r²SCAN gives YTiAu₄ (No. 123) an average Y Bader charge of 1.78 e, an average Ti Bader charge of 1.55 e and an average Au Bader charge of -0.83 e. r²SCAN gives HfNiAl₃ (No. 62) an average Hf Bader charge of 1.19 e, an average Ni Bader charge of -4.03 e and an average Al Bader charge of 0.95 e. r²SCAN gives ordered Sn₀.₅Ge₀.₅O₂ (No. 65) an average Sn Bader charge of 2.64 e, an average Ge Bader charge of 2.56 e and an average O Bader charge of -1.30 e. r²SCAN gives V₂Ni₃Pd₂ (No. 12) an average V Bader charge of 1.13 e, an average Ni Bader charge of -0.32 e and an average Pd Bader charge of -0.64 e. r2SCAN+U gives ErCrO4 (I4122) an average Er Bader charge of 2.27 e, an average Cr Bader charge of 2.11 e and an average O Bader charge of -1.10 e. r2SCAN+rVV10 gives Ag2CdGeTe2Se2 (Fmm2) an average Ag Bader charge of 0.23 e, an average Cd Bader charge of 0.71 e, an average Ge Bader charge of 0.75 e, an average Te Bader charge of -0.33 e and an average Se Bader charge of -0.62 e. r²SCAN predicts that NiAsSe (P21/c) has an average Ni Bader charge of 0.28 e, an average As Bader charge of 0.10 e and an average Se Bader charge of -0.38 e. r2SCAN+rVV10 gives PtSeBr₂ (No. 2) an average Pt Bader charge of 0.18 e, an average Se Bader charge of 0.30 e and an average Br Bader charge of -0.24 e. r2SCAN+rVV10 gives BaSeS2 (P-421m) an average Ba Bader charge of 1.48 e, an average Se Bader charge of 0.08 e and an average S Bader charge of -0.78 e. r²SCAN gives Y2MgIr (P4/mmm) an average Y Bader charge of 1.47 e, an average Mg Bader charge of -0.45 e and an average Ir Bader charge of -2.49 e. r²SCAN predicts that BaCaSc2F10 (I4/mmm) has an average Ba Bader charge of 1.76 e, an average Ca Bader charge of 1.69 e, an average Sc Bader charge of 2.27 e and an average F Bader charge of -0.80 e. r2SCAN+rVV10 predicts that PbPaCl₆ (No. 12) has an average Pb Bader charge of 1.38 e, an average Pa Bader charge of 2.49 e and an average Cl Bader charge of -0.65 e. r²SCAN predicts that La₄Zn (No. 139) has an average La Bader charge of 0.33 e and an average Zn Bader charge of -1.31 e. r²SCAN predicts that K₂AcRhO₅ (No. 71) has an average K Bader charge of 0.83 e, an average Rh Bader charge of 1.79 e, an average Ac Bader charge of 2.28 e and an average O Bader charge of -1.15 e. r²SCAN predicts that ordered W₀.₆₂₅Mo₀.₃₇₅ (No. 123) has an average W Bader charge of -0.05 e and an average Mo Bader charge of 0.08 e. r²SCAN gives Mg₂Ni₁₂P₇ (No. 147) an average Mg Bader charge of 1.69 e, an average Ni Bader charge of 0.10 e and an average P Bader charge of -0.66 e.